Simulation summary

r²SCAN on HSE06 geometries gives Sc on Ga's site next to interstitial N in wurtzite GaN (P63mc) (charge +2, spin 1/2, about Cs symmetry, nucleus: Ga with 4 N at 1.89 to 2.04 Å, 2.04 Å from the atom with the most spin, mean of 2 alike) (remark: the isotropic part lacks core polarization; in a test radical the isotropic part was over 25% off the all-electron value) an isotropic ⁶⁹Ga hyperfine coupling a of 45.4 MHz and an axial ⁶⁹Ga hyperfine coupling b (A∥ = a + 2b) of 21.3 MHz.
r²SCAN+rVV10//rev-vdW-DF2 predicts that H2* → 2 H* on Al-terminated Al3Ta(110) with 2.9 I atoms per nm² preadsorbed (cell cross-section 1.4 nm^2) (remark: the same calculation in rev-vdW-DF2 missed its lab check on clean surfaces' barriers; the saddle is mainly another motion than the bond's breaking) has an activation barrier from the adsorbed reactant of 0.73 eV, a reverse activation barrier from the separately adsorbed products of 1.36 eV and an energy of the transition state relative to the gas-phase reactant of 0.68 eV.
B3LYP-D4/C-PCM predicts that the wet-etch step in which aqueous NH2O⁻ breaks the Si-H bond of SiGe (modeled as the cluster SiH(GeH3)2-H) (with 3 extra explicit water molecules and 1 M etchant, via an associative route) (remark: this method missed its lab check) has a Gibbs energy rise at 25 °C (between the two points that set ωB97M-V's barrier) of 83.8 kJ/mol.
rev-vdW-DF2//r²SCAN+rVV10 gives the reaction HF(g) → HF(surface, split or whole) on initially bare tetragonal SrTiO3(001), TiO2-ended, after adsorbing 2.5 HF per nm² (1.21 nm² cell) (remark: not checked against measurements; a rebuilt layer, which a real surface needn't reach) a mean reaction energy (from zero up to this coverage) of -1.81 eV and a mean reaction energy (from 0.8 per nm² up to this coverage) of -1.76 eV.
HSE06 on r²SCAN+rVV10 geometries predicts that polar Pca2₁ Hf0.5Zr0.5O2 with cation-site fractions of 6.25% Ba and 6.25% W (stress-free, single Hf14Zr14Ba2W2O64 special quasirandom structure, collective polarization reversal through the Pbcm intermediate with oxygen crossing the cation planes) (remark: not checked against measurements) has a switching barrier of 148.2 meV per formula unit.
HSE06 (relaxed in HSE06) predicts that interstitial O in a non-crystalline In-Ga-Zn mixed oxide (In:Ga:Zn = 1:3:6 by moles of metal) (remark: a learned potential made the glass; not checked against measurements, and a related check on crystals missed) has a standard deviation over sites of the transition level (0/-2) of 0.14 eV, a standard deviation over sites of the transition level (0/-1) of 0.29 eV and a standard deviation over sites of the transition level above valence band (0/-1) of 0.30 eV.
DD-PBE0 on HSE06 geometries predicts that the complex formed by a missing gallium atom and a nitrogen dopant on a phosphorus site in zinc-blende GaP (F-43m) (-1 charge state, spin-1, near-C_3v symmetry) has a net spin on all the Ga atoms of 0.19 electrons, a net spin on all the N atoms of 0.01 electrons and a net spin on all the P atoms of 1.80 electrons.
HSE06-D3(BJ)//r²SCAN+rVV10 gives the etch step CH2F2(g) → CH2F (on 1 Sb) + F (on 1 Ga) (CH2F2 breaking its C-F bond) on bare GaSb(110) (1.58 nm² cell) (remark: not checked against measurements) an adsorption energy before reaction (negative if bound) of -0.30 eV and a reaction energy (from the separated reactants to the product) of -0.69 eV.
DFT-HSE06 gives Ni on B's site in cubic BAs (F-43m) (net spin 3 μB at charge 0 and 2 μB at charge -1) a transition level above valence band (0/-1) of 0.58 eV and a transition level below conduction band (0/-1) of 1.25 eV.
a mean-field microkinetic model on RPBE//rev-vdW-DF2 (worse than guessing on published processes) gives thermal ALD of Ti5Si3 on Si/Ti-terminated Ti5Si3(0001) from Ti(CH3)Cl3, then SiH4 (doses: 10 Pa for 2 s then 100 Pa for 10 s, with 5 s purges) (remark: this model missed its lab check; growth from the precursor alone may be false; the model has no sink for the precursor's carbon, so any that stays limits growth; saturation is unsure, as dense layers rebuild the surface; no growth of Ti5Si3, with solid SiC favoured; that may be false, as this functional puts deposition too far uphill) a net Si growth per cycle (400 °C) of 0.00 atoms/nm² and a net Ti growth per cycle (400 °C) of 0.00 atoms/nm².
DFT-r2SCAN gives an O atom (bonded to 1 In, 1 Ga and 2 Zn; 2.79 Å from the defect) at interstitial H (charge +1; as a hydroxyl; nearest metals Zn at 2.4 Å, Zn at 2.4 Å, Zn at 2.4 Å, Zn at 2.6 Å and In at 2.7 Å) in amorphous In-Ga-Zn oxide (In:Ga:Zn = 1:1:4) (remark: such values missed their lab check; a learned potential made the glass; includes a lasting rearrangement of the glass) a quadrupole coupling C_Q of ¹⁷O of -3.44 MHz and a field-gradient asymmetry η of 0.64.
DFT-HSE06 predicts that an Al vacancy near the interface of Al2O3 on Al0.25Ga0.75N(0001) (0.8 Å into the Al0.25Ga0.75N from interface 1, the Ga face, (0001), of Al0.25Ga0.75N against Al2O3, at a site bonded to 3 N + 1 O) (remark: one site in one model; the defect moves or rebonds away from this site; includes a wider rearrangement of the stack; not converged with the cell's size; this method missed its lab check) has a transition level above valence band of amorphous Al2O3 (+3/+2) of 1.68 eV and a transition level below conduction band of amorphous Al2O3 (+3/+2) of 3.76 eV.